DFT results

| Formula | Symmetry | Method | Remark | B0 [GPa] |
|---|---|---|---|---|
| triclinic V4Ni3CuO14 | P1 | PBEsol | doubtful | 96 |